Computed values

The reaction Mo(CO)2(NO)* + H2 → MoH(CO)2(NO)* + H* (with that H on an atom that held the fragment) on methylated amorphous SiO2 (a model of SiOCH), with 2.8 Si-CH3 and 1.4 OH per nm², carrying the product of O-H* + Mo(MeCp)(CO)2(NO) → O-Mo(CO)2(NO)* + MeCpH (1.45 nm² cell, gas at 10 Pa) was studied in transition-state theory on r2SCAN+rVV10 (remark: not checked against measurements; one patch of a glass that a learned potential made; the slab may have a lower form; with estimated vibrations), where its log10 of the prefactor of the reaction from the adsorbed state in s⁻¹ (250 °C) equals 11.9 and its log10 of the rate constant of the reaction from the adsorbed state in s⁻¹ (250 °C) equals 3.9. The reaction O-[C3H9Si]* + MoCl5 → O-MoCl4* + [C3H9Si]Cl at a full inhibitor layer of (dimethylamino)trimethylsilane (bound by SiMe3(NMe2) + H* → SiC3H9* + C2H7N; 3.4 per nm²) on Si(100)-(2×1), with one OH and one H on each dimer, and every OH on the same side of the row (1.18 nm² cell, gas at 10 Pa) was studied in transition-state theory on r2SCAN+rVV10 (remark: not checked against measurements; an electron may have moved between the precursor and the surface; from a constrained structure, not a true saddle; with estimated vibrations), where its log10 of the prefactor of the reaction from the adsorbed state in s⁻¹ (400 °C) equals 12.5 and its log10 of the rate constant of the reaction from the adsorbed state in s⁻¹ (400 °C) equals -21.0. Within transition-state theory on r2SCAN+rVV10, the reaction O-[C5H10F3Si]* + Hf(NMe2)4 → O-Hf(NMe2)3* + [C5H10F3Si]NMe2 (Hf(NMe2)4 = tetrakis(dimethylamido)hafnium) at a full inhibitor layer of (dimethylamino)dimethyl(3,3,3-trifluoropropyl)silane (bound by SiMe2(C2H4CF3)(NMe2) + H* → SiC5H10F3* + C2H7N; 1.7 per nm²), less one molecule per cell, on non-crystalline HfO2 with 6.7 surface OH groups per square nanometer (1.19 nm² supercell, gas pressure 10 Pa) (remark: not checked against measurements; an unconfirmed saddle; one patch of a glass that a learned potential made; with estimated vibrations) is found to have a log10 of the prefactor of the reaction from the adsorbed state in s⁻¹ (250 °C) of 7.5 and a log10 of the rate constant of the reaction from the adsorbed state in s⁻¹ (250 °C) of -6.7. The reaction Al(iBu)3 → Al(iBu)2* + iBu* (Al(iBu)3 = triisobutylaluminium) at a full inhibitor layer of butanethiol (bound by BuSH → C4H9S* + ½ H2; 6.1 per nm²), less one molecule per cell, on W (110), bare (1.48 nm² supercell, gas pressure 10 Pa) was studied in transition-state theory on r2SCAN+rVV10 (remark: not checked against measurements; from a constrained structure, not a true saddle; the inhibitors move aside, over an unknown barrier; the reference layer relaxed to a lower form; with estimated vibrations), where its log10 of the prefactor of the reaction from the adsorbed state in s⁻¹ (250 °C) equals 11.8 and its log10 of the rate constant of the reaction from the adsorbed state in s⁻¹ (250 °C) equals -46.6. Within transition-state theory on r2SCAN+rVV10, the reaction Ru(chd)(CO)2* + H2 → Ru(chd)(CO)(H2)* + CO on TiN(111), with a full layer of O in the places of the next N, and H on one O in three, carrying the product of Ru(chd)(CO)3 → Ru(chd)(CO)2* + CO (0.93 nm² supercell, gas pressure 10 Pa) (remark: not checked against measurements; the ligand could probably leave far faster unaided; the saddle may be that of another motion; with estimated vibrations) is found to have a log10 of the prefactor of the reaction from the adsorbed state in s⁻¹ (250 °C) of 10.6 and a log10 of the rate constant of the reaction from the adsorbed state in s⁻¹ (250 °C) of -7.1. Within transition-state theory on r2SCAN+rVV10, the reaction Ru(EtCp)2 → C14H17Ru* + H* (by C-H scission; Ru(EtCp)2 = bis(ethylcyclopentadienyl)ruthenium) on bare NiSi(010), in the setting Pnma, whose b is the shortest axis (1.13 nm² cell, gas at 10 Pa) (remark: this method missed its lab check on sticking probabilities; a higher saddle may lie on the way; crowded by its periodic images; the adsorbed molecule has a nearly broken bond; the slab has a lower form; with estimated vibrations) is found to have a log10 of the prefactor of the reaction from the adsorbed state in s⁻¹ (250 °C) of 13.4 and a log10 of the rate constant of the reaction from the adsorbed state in s⁻¹ (250 °C) of 4.5. Within transition-state theory on r2SCAN+rVV10, the reaction [C6H17N2Si]* + Mo(cht)(CO)3 → [C6H17N2Si]Mo(cht)(CO)2* + CO (Mo(cht)(CO)3 = tricarbonyl(cycloheptatriene)molybdenum) at a full inhibitor layer of bis(dimethylamino)dimethylsilane (bound by SiMe2(NMe2)2 → SiC6H17N2* + ½ H2; 2.0 per nm²) on Mo (110), bare (1.54 nm² supercell, gas pressure 10 Pa) (remark: not checked against measurements; an unconfirmed saddle; with estimated vibrations) is found to have a log10 of the prefactor of the reaction from the adsorbed state in s⁻¹ (250 °C) of 9.7. Within transition-state theory on r2SCAN+rVV10, the reaction [C6H6N]* + InMe3 → Me* + [C6H6N]InMe2 (InMe3 = trimethylindium) at a full inhibitor layer of aniline (bound by aniline + OH* → C6H6N* + H2O; 4.5 per nm²) on non-crystalline Al2O3 with 7.2 surface OH groups per square nanometer (1.11 nm² supercell, gas pressure 10 Pa) (remark: not checked against measurements; one patch of a glass that a learned potential made; the slab has a lower form; with estimated vibrations) is found to have a log10 of the prefactor of the reaction from the adsorbed state in s⁻¹ (250 °C) of 9.1 and a log10 of the rate constant of the reaction from the adsorbed state in s⁻¹ (250 °C) of -10.3. Within transition-state theory on r2SCAN+rVV10, the reaction Ru(tmm)(CO)3 → Ru(tmm)(CO)2* + CO* (Ru(tmm)(CO)3 = tricarbonyl(trimethylenemethane)ruthenium) at a full inhibitor layer of butanethiol (bound by BuSH → C4H9S* + ½ H2; 6.1 per nm²) on Cu (111), bare (1.48 nm² supercell, gas pressure 10 Pa) (remark: not checked against measurements; a structure isn't fully relaxed; a surface atom is drawn up, over an unknown barrier; from a constrained structure, not a true saddle; the inhibitors move aside, over an unknown barrier; with estimated vibrations) is found to have a log10 of the prefactor of the reaction from the adsorbed state in s⁻¹ (250 °C) of 12.6, a log10 of the rate constant of the reaction from the adsorbed state in s⁻¹ (250 °C) of -28.4 and a log10 of the reaction probability per collision (250 °C) of -44.0. Within transition-state theory on r2SCAN+rVV10, the reaction Si(OH)(OtBu)3 → Si(OH)(OtBu)2* + OtBu* (Si(OH)(OtBu)3 = tris(tert-butoxy)(hydroxy)silane) at a full inhibitor layer of aniline (bound by aniline → C6H6N* + ½ H2; 1.9 per nm²) on Ru (0001), bare (1.57 nm² supercell, gas pressure 10 Pa) (remark: not checked against measurements; from a constrained structure, not a true saddle; the inhibitors move aside, over an unknown barrier; with estimated vibrations) is found to have a log10 of the prefactor of the reaction from the adsorbed state in s⁻¹ (250 °C) of 11.7 and a log10 of the rate constant of the reaction from the adsorbed state in s⁻¹ (250 °C) of -26.4. Within transition-state theory on r2SCAN+rVV10, the reaction O-H* + MoO2(acac)2 → O-MoO(OH)(acac)2* (MoO2(acac)2 = bis(acetylacetonato)dioxomolybdenum) on Cu2O(100) with 5.6 bridging OH/nm² (model of native copper oxide) (1.43 nm² supercell, gas pressure 10 Pa) (remark: this method missed its lab check on sticking probabilities; a higher saddle may lie on the way; an unconfirmed saddle; crowded by its periodic images; from a constrained structure, not a true saddle; with estimated vibrations) is found to have a log10 of the prefactor of the reaction from the adsorbed state in s⁻¹ (250 °C) of 13.7 and a log10 of the rate constant of the reaction from the adsorbed state in s⁻¹ (250 °C) of 1.7. The reaction [C6H6N]* + Ru(EtCp)2 → EtCp* + [C6H6N]Ru(EtCp) (Ru(EtCp)2 = bis(ethylcyclopentadienyl)ruthenium) at a full inhibitor layer of aniline (bound by aniline → C6H6N* + ½ H2; 4.3 per nm²), less one molecule per cell, on clean NiAl(110) (0.92 nm² supercell, gas pressure 10 Pa) was studied in transition-state theory on r2SCAN+rVV10 (remark: not checked against measurements; a higher saddle may lie on the way; a lower path may exist; crowded by its periodic images; from a constrained structure, not a true saddle; with estimated vibrations), where its log10 of the prefactor of the reaction from the adsorbed state in s⁻¹ (250 °C) equals 14.0 and its log10 of the rate constant of the reaction from the adsorbed state in s⁻¹ (250 °C) equals -25.2. Within transition-state theory on r2SCAN+rVV10, the reaction MoCl5 → MoCl4* + Cl* at a full inhibitor layer of aniline (bound by aniline → aniline*; 1.3 per nm²) on Ir (111), bare (1.59 nm² supercell, gas pressure 10 Pa) (remark: not checked against measurements; with estimated vibrations) is found to have a log10 of the prefactor of the reaction from the adsorbed state in s⁻¹ (400 °C) of 13.2 and a log10 of the rate constant of the reaction from the adsorbed state in s⁻¹ (400 °C) of 10.6. The reaction Si-H* + Hf(NEtMe)4 → Si-NEtMe* + HfH(NEtMe)3 (Hf(NEtMe)4 = tetrakis(ethylmethylamido)hafnium) on (2×1)-reconstructed Si0.5Ge0.5(100) with each dimer atom capped by one H (1.22 nm² supercell, gas pressure 10 Pa) was studied in transition-state theory on r2SCAN+rVV10 (remark: this method missed its lab check on sticking probabilities; a lower path may exist; crowded by its periodic images; one random arrangement of the alloy; with estimated vibrations), where its log10 of the prefactor of the reaction from the adsorbed state in s⁻¹ (250 °C) equals 13.0 and its log10 of the rate constant of the reaction from the adsorbed state in s⁻¹ (250 °C) equals 3.8. The reaction O-H* + HfCl4 → O-HfCl3* + HCl at a full inhibitor layer of butylphosphonic acid (bound by BuPO3H2 → PC4H10O3* + H*; 2.8 per nm²) on (0001) surface of wurtzite CoO bearing 5.7 bridging OH groups per square nanometre, representing cobalt native oxide (1.40 nm² supercell, gas pressure 10 Pa) was studied in transition-state theory on r2SCAN+rVV10 (remark: not checked against measurements; an unconfirmed saddle; other bonds change too; with estimated vibrations), where its log10 of the prefactor of the reaction from the adsorbed state in s⁻¹ (250 °C) equals 13.1. The reaction N-H* + Ru(PhEt)(Et-chd) → N-Ru(Et-chd)(PhEt·H)* (Ru(PhEt)(Et-chd) = (1-ethyl-1,4-cyclohexadiene)(ethylbenzene)ruthenium) on a-Si3N4 with 4.3 F/nm² and 4.3 NH/nm² (1.16 nm² supercell, gas pressure 10 Pa) was studied in transition-state theory on r2SCAN+rVV10 (remark: this method missed its lab check on sticking probabilities; a higher saddle may lie on the way; a lower path may exist; crowded by its periodic images; its edge-sharing tetrahedra may be unusually reactive; one patch of a glass that a learned potential made; the slab has a lower form; with estimated vibrations), where its log10 of the prefactor of the reaction from the adsorbed state in s⁻¹ (250 °C) equals 13.4 and its log10 of the rate constant of the reaction from the adsorbed state in s⁻¹ (250 °C) equals -8.4. Within transition-state theory on r2SCAN+rVV10, the reaction O-H* + Ru(dmbd)(CO)3 → O-Ru(CO)3(dmbd·H)* (Ru(dmbd)(CO)3 = tricarbonyl(2,3-dimethylbutadiene)ruthenium) on hydroxylated wurtzite ZnO(0001) (5.6 bridging OH/nm²) (1.08 nm² supercell, gas pressure 10 Pa) (remark: this method missed its lab check on sticking probabilities; a lower path may exist; a lower, reacted state exists; the polar slab has an unscreened field; with estimated vibrations) is found to have a log10 of the prefactor of the reaction from the adsorbed state in s⁻¹ (250 °C) of 11.8 and a log10 of the rate constant of the reaction from the adsorbed state in s⁻¹ (250 °C) of -3.8. Within transition-state theory on r2SCAN+rVV10, the reaction [C6H5N]H* + CoCp(CO)2 → [C6H5N]Co(CO)2* + CpH (CoCp(CO)2 = dicarbonyl(cyclopentadienyl)cobalt) at a full inhibitor layer of aniline (bound by aniline → C6H6N* + ½ H2; 2.0 per nm²), less one molecule per cell, on bare Co(0001) (1.47 nm² cell, gas at 10 Pa) (remark: not checked against measurements; other bonds change too; with estimated vibrations) is found to have a log10 of the prefactor of the reaction from the adsorbed state in s⁻¹ (250 °C) of 13.1 and a log10 of the rate constant of the reaction from the adsorbed state in s⁻¹ (250 °C) of -2.8. The reaction [C6H5N]H* + MoO2Cl2 → [C6H5N]MoO2Cl* + HCl at a full inhibitor layer of aniline (bound by aniline → C6H6N* + ½ H2; 3.9 per nm²) on uncovered cubic TaN(100) in a distorted form (1.54 nm² supercell, gas pressure 10 Pa) was studied in transition-state theory on r2SCAN+rVV10 (remark: not checked against measurements; from a constrained structure, not a true saddle; its electronic state is in doubt; the adsorbed precursor is ionized, so this holds only at about one per cell; the ideal slab's distortion is peculiar to this cell; with estimated vibrations), where its log10 of the prefactor of the reaction from the adsorbed state in s⁻¹ (400 °C) equals 9.9 and its log10 of the rate constant of the reaction from the adsorbed state in s⁻¹ (400 °C) equals -10.3. The reaction Mo(CO)3(cht·H)* + H2 → Mo(CO)2(cht·H)(H2)* + CO on amorphous WO3 with 4.1 OH per nm² (a model of tungsten's native oxide), carrying the product of O-H* + Mo(cht)(CO)3 → O-Mo(CO)3(cht·H)* (1.46 nm² supercell, gas pressure 10 Pa) was studied in transition-state theory on r2SCAN+rVV10 (remark: not checked against measurements; one patch of a glass that a learned potential made; the precursor's own reaction is doubtful; with estimated vibrations), where its log10 of the prefactor of the reaction from the adsorbed state in s⁻¹ (250 °C) equals 11.9 and its log10 of the rate constant of the reaction from the adsorbed state in s⁻¹ (250 °C) equals -2.3. The reaction MoCl5 → MoCl4* + Cl* at a full inhibitor layer of aniline (bound by aniline → C6H6N* + H*; 4.5 per nm²) on clean C54-TiSi2(001) (1.57 nm² supercell, gas pressure 10 Pa) was studied in transition-state theory on r2SCAN+rVV10 (remark: not checked against measurements; from a constrained structure, not a true saddle; other bonds change too; the adsorbed precursor is ionized, so this holds only at about one per cell; the inhibitors move aside, over an unknown barrier; the slab has a lower form; the top may be a constrained point on the way into the layer; with estimated vibrations), where its log10 of the prefactor of the reaction from the adsorbed state in s⁻¹ (400 °C) equals 10.7 and its log10 of the rate constant of the reaction from the adsorbed state in s⁻¹ (400 °C) equals -7.0. Within transition-state theory on r2SCAN+rVV10, the reaction RuO3(OH)* + H2 → RuHO2(OH)2* on disordered RuO2 layer on Ru(0001), with 3.8 OH per nm² (a model of ruthenium's native oxide), carrying the product of O-H* + RuO4 → O-RuO3(OH)* (1.57 nm² cell, gas at 10 Pa) (remark: not checked against measurements; one patch of a glass that a learned potential made; the reference surface relaxed to a lower form; the surface rearranged as it relaxed; with estimated vibrations) is found to have a log10 of the prefactor of the reaction from the adsorbed state in s⁻¹ (250 °C) of 12.8 and a log10 of the rate constant of the reaction from the adsorbed state in s⁻¹ (250 °C) of 2.1. Within transition-state theory on r2SCAN+rVV10, the reaction Ge-H* + MoOCl4 → Ge-(MoOCl4·H)* on Ge(100)-2×1:H, with a single H on every dimer atom (1.28 nm² supercell, gas pressure 10 Pa) (remark: this method missed its lab check on sticking probabilities; a higher saddle may lie on the way; an electron probably moves on adsorption; with estimated vibrations) is found to have a log10 of the prefactor of the reaction from the adsorbed state in s⁻¹ (250 °C) of 12.1 and a log10 of the rate constant of the reaction from the adsorbed state in s⁻¹ (250 °C) of 2.2. The reaction Ru(EtCp)2 → Ru(EtCp)* + EtCp* (Ru(EtCp)2 = bis(ethylcyclopentadienyl)ruthenium) at a full inhibitor layer of aniline (bound by aniline → C6H6N* + ½ H2; 3.0 per nm²) on bare Rh(111) (0.99 nm² cell, gas at 10 Pa) was studied in transition-state theory on r2SCAN+rVV10 (remark: not checked against measurements; an unconfirmed saddle; crowded by its periodic images; r2SCAN+rVV10's magnetism here may be an artefact; the inhibitors move aside, over an unknown barrier; with estimated vibrations), where its log10 of the prefactor of the reaction from the adsorbed state in s⁻¹ (250 °C) equals 13.0 and its log10 of the rate constant of the reaction from the adsorbed state in s⁻¹ (250 °C) equals -24.7.